First-principles data

crystal  symmetry  system  method  remark  result
polar o-phase (Pca21) ZrO2 (101) film with 12 layers of metal ions and vacuum on both sides  -  bulk polarization along c, pristine surfaces, named by the polarization of the unrelaxed slab  r2SCAN+rVV10  not checked against measurements; the film left that phase as it relaxed, and what it became depends on the search  cation interlayer distance d_7,8, counted from the positive polar face 1.581 angstrom; cation interlayer distance d_8,9, counted from the positive polar face 2.088 angstrom; cation interlayer distance d_9,10, counted from the positive polar face 1.527 angstrom; cation interlayer distance d_11,12, counted from the positive polar face 1.333 angstrom
atomic H adsorbed on IrSi(011) (indexed with b < a < c, Si termination) pre-dosed to 12.7 H per nm²  -  A = 1.57 nm²  rev-vdW-DF2  this method missed its lab check on clean surfaces  formation energy E_f with respect to gaseous H2 -0.26 eV; change in adsorbate binding energy from the clean surface (positive = weakened, negative = strengthened) 0.10 eV
gallium zinc oxide (amorphous, 2 Ga per 1 Zn)  -  Ga atom (bonded to 5 O; 3.58 Å from the defect) at interstitial H (charge -1; as H on metal; nearest metals Ga at 1.5 Å, Ga at 3.3 Å, Zn at 3.3 Å, Ga at 3.3 Å and Ga at 3.4 Å)  LAK on r2SCAN geometries  such values missed their lab check; a learned potential made the glass; usually not the lowest form at this charge; includes a lasting rearrangement of the glass  nuclear quadrupole coupling constant C_Q of ⁷¹Ga 14.1 MHz
c-boron nitride  -  Zn interstitial, zero net charge  HSE06 (partly with r2SCAN force constants) + T-matrix and Boltzmann transport  the same calculation in r2SCAN missed its lab check; from a small supercell, whose images affect the defect strongly  defect concentration nd that lowers κL by 10% at room temperature 1.4e+18 cm⁻³; defect concentration nd that lowers κL by 50% at room temperature 2.3e+19 cm⁻³
amorphous In-Ga-Zn-O (In:Ga:Zn = 1:2:1)  -  Zn atom (bonded to 4 O; 2.92 Å from the defect) at an O vacancy with one H 3.9 Å away (charge -1; as H on metal; the missing O was bonded to 2 Ga and 1 Zn; the metals nearest to the vacant site are Ga at 1.3 Å, Ga at 2.1 Å, In at 2.1 Å, Ga at 3.3 Å and Ga at 3.4 Å)  r²SCAN  such values missed their lab check; a learned potential made the glass; metals trap two of the electrons, and in HSE06 such forms are almost never as stable as charge +1  ⁶⁷Zn quadrupole coupling C_Q (eQV_zz/h) -23.9 MHz; asymmetry parameter of the nuclear quadrupole interaction 0.64
Rh_i in amorphous ZrO2  -  defect charge +1, ensemble average over cells  DD-PBE0 on r2SCAN geometries  not checked against measurements; a learned potential made the glass; a lower path may be missing  migration barrier over 10 Å from the lowest-energy site 2.63 eV
purple gold (AuAl2)  Fm-3m, cubic  unsupported (110) film with a thickness of 1.06 nm, made, 5-layer slab  RPBE on rescaled r2SCAN geometries  not checked against measurements  energy per atom relative to the bulk crystal at 0 K 0.225 eV/atom; excess energy per unit nominal surface area at 0 K 1.03 J/m2
Na/Ta co-doped SrTiO3 perovskite (1 Na replacing Sr and 1 Ta replacing Ti per 8 f.u.)  -  one SQS model, zero stress, Cm phase, pseudocubic setting a ≤ b ≤ c, monodomain state at 0 K, mechanically clamped  PBEsol  the same calculation in r2SCAN+rVV10 missed its lab check; a very soft mode makes the permittivity uncertain along one axis; the cell is polar, so this may be a frozen ferroelectric's response; omits the quantum motion that keeps real SrTiO3 non-polar  lowest principal value of the static dielectric constant κ 83.7; middle principal value of the diagonalised static permittivity tensor 133; highest principal value of the static permittivity tensor 189
unsupported 5-cation-layer HfO2 (111) slab cleaved from the cubic Fm-3m phase  -  after adsorption of 1 HF per 44 Å² on each of the two surfaces  r2SCAN+rVV10  not checked against measurements; the film left that phase as it relaxed, and what it became depends on the search  average Bader charge per cation in cation layer 1 from each surface, both sides averaged 2.67 e; average Bader charge per cation in cation layer 2 from each surface, both sides averaged 2.68 e; average Bader charge per cation in cation layer 3 from each surface, both sides averaged 2.68 e
indium zinc oxide (amorphous, 5 In per 1 Zn)  -  In atom (with a share of the trapped electrons; neighbours O at 2.16, 2.16, 2.19 and 2.33 Å; nearest metal In at 2.93 Å; 1.87 Å from the defect) at an O vacancy (charge 0; the missing O was bonded to 3 In; nearest metals In at 1.5 Å, In at 1.9 Å, In at 2.7 Å, In at 2.8 Å and Zn at 2.9 Å)  LAK ΔSCF on r2SCAN geometries  not checked against measurements; a learned potential made the glass  XPS chemical shift ΔEb of the In 3d level relative to its mean in the defect-free film -0.09 eV
Si40O70 model of amorphous SiOₓ with x = 1.75  -  reaction Si-O + HCl → Si-Cl + H-O of one molecule with one Si-O bond, initial state with the molecule next to one representative site: d(Si–O) = 1.63 Å, ∠Si–O–Si = 137°, attacked Si neighbors 4 O, leaving O neighbors 2 Si  r2SCAN+rVV10  the glass is a bond-switching model  QTAIM charge of the attacked Si center 3.26 e; QTAIM charge of the leaving O atom -1.63 e; Bader charge on the Cl atom of the molecule -0.32 e; q_Bader(transferred H) 0.33 e
structurally distorted (100)-oriented cubic TaN with a bare surface  -  surface Ta atom (bonded to 5 N, and to C of the adsorbate; 0.4 Å below the adsorbate-free surface's top heavy atom; one of 2 alike) beside intact adsorbed W(CO)6, surface concentration Γ = 0.65 nm⁻²  r2SCAN+rVV10  the thin slab distorts; the surface is metastable, as it has a lower form; a lower magnetic state wasn't used  minimum bond distance r_min(Ta–N) 2.22 angstrom; longest Ta–N bond length 2.45 angstrom; Ta–C bond length to the adsorbate 2.05 angstrom
amorphous In-Ga-Zn-O (In:Ga:Zn = 4:1:1)  -  O atom (bonded to 2 In and 1 Ga at 1.85 to 2.13 Å), undefected host, quenched structure no. 7  HSE06 on r2SCAN geometries  such values missed their lab check; a learned potential made the glass  ¹⁷O quadrupolar coupling constant C_Q 5.36 MHz
substitutional Si on the Se site in freestanding 1T-SnSe2 monolayer  -  -  HSE06  the same atoms are lower as another defect; such sites, shapes and spins missed their lab check  net spin magnetic moment (q = +2) 0.0 μB; separation between the Si atom and its closest neighbour, Se, for q = +2 2.33 angstrom; QB(Si) at q = +2 0.92 e; net spin magnetic moment (q = +1) 1 μB; separation between the Si atom and its closest neighbour, Se, for q = +1 2.33 angstrom; QB(Si) at q = +1 0.91 e
gas-phase formation of TiClF3 and HCl from TiCl2F2 and HF by protonolysis  -  -  transition-state theory with Eckart tunneling on r2SCAN-D4//ωB97X-D3(BJ)  the same calculation in ωB97M-V missed its lab check on rates  log10 of the high-pressure-limit rate constant (cm³ molecule⁻¹ s⁻¹) at 100 °C -14.5; log10 of the high-pressure-limit rate constant (cm³ molecule⁻¹ s⁻¹) at 200 °C -14.2; log10 of the high-pressure-limit rate constant (cm³ molecule⁻¹ s⁻¹) at 300 °C -14.0; log10 of the high-pressure-limit rate constant (cm³ molecule⁻¹ s⁻¹) at 400 °C -13.8
PH3 adsorbed on fluorinated α-Al2O3(0001), with 5.1 terminal F and 5.1 bridging F per nm²  -  coverage 0.73 per nm², intact  RPBE-D3//r2SCAN+rVV10  not checked against measurements  E_ads (negative for stable adsorption) -0.60 eV